{"compound": "LaSbO₃", "space_group": "R3m, rhombohedral", "method": "r2SCAN shifted to the HSE06 gap", "long-wavelength refractive index": 1.89, "high-frequency dielectric constant": 3.58, "real refractive index (589 nm)": 1.94, "static electronic birefringence": 0.045, "refractive-index anisotropy at 589 nm": 0.052, "νd": 28}
{"compound": "Pb₂IrBr₈", "space_group": "P1̄, triclinic", "method": "r2SCAN+rVV10 shifted to the HSE06 gap", "long-wavelength refractive index": 3.57, "high-frequency dielectric constant": 12.7, "real refractive index (589 nm)": 1.81, "static electronic birefringence": 2.124, "refractive-index anisotropy at 589 nm": 1.044, "direct-transition absorption onset at α = 1 × 10⁴ cm⁻¹ [eV]": 0.74}
{"compound": "K3LuSi2O7", "space_group": "P63/mmc", "method": "r2SCAN shifted to the HSE06 gap", "long-wavelength refractive index": 1.62, "high-frequency dielectric constant": 2.61, "real refractive index (589 nm)": 1.63, "static electronic birefringence": 0.005, "refractive-index anisotropy at 589 nm": 0.005, "νd": 63}
{"compound": "LiGaH3", "space_group": "P21/c", "method": "r2SCAN shifted to the HSE06 gap", "long-wavelength refractive index": 1.92, "high-frequency dielectric constant": 3.68, "real refractive index (589 nm)": 1.99, "static electronic birefringence": 0.110, "refractive-index anisotropy at 589 nm": 0.129, "νd": 19}
{"compound": "KMgBO₃", "space_group": "P2₁3, cubic", "method": "r2SCAN shifted to the HSE06 gap", "long-wavelength refractive index": 1.54, "high-frequency dielectric constant": 2.39, "real refractive index (589 nm)": 1.56, "νd": 72, "direct-transition absorption onset at α = 1 × 10⁴ cm⁻¹ [eV]": 6.94, "calculated E_onset − Eg [eV]": 0.71}
{"compound": "BaAl₂O₄", "space_group": "Pnma, orthorhombic", "method": "r2SCAN shifted to the HSE06 gap", "long-wavelength refractive index": 1.85, "high-frequency dielectric constant": 3.44, "real refractive index (589 nm)": 1.88, "static electronic birefringence": 0.004, "refractive-index anisotropy at 589 nm": 0.009, "νd": 49, "experiment": "BaAl2O4 (P63): refractive index 1.683 (at 589 nm)"}
{"compound": "Sr₂Si₂O₅(OH)₂·H₂O", "space_group": "Fdd2, orthorhombic", "method": "r2SCAN shifted to the HSE06 gap", "long-wavelength refractive index": 1.60, "high-frequency dielectric constant": 2.55, "real refractive index (589 nm)": 1.61, "static electronic birefringence": 0.010, "refractive-index anisotropy at 589 nm": 0.011, "νd": 74}
{"compound": "K₅HF₄", "space_group": "C2/m, monoclinic", "method": "r2SCAN shifted to the HSE06 gap", "long-wavelength refractive index": 1.44, "high-frequency dielectric constant": 2.07, "real refractive index (589 nm)": 1.45, "static electronic birefringence": 0.001, "refractive-index anisotropy at 589 nm": 0.001, "νd": 51}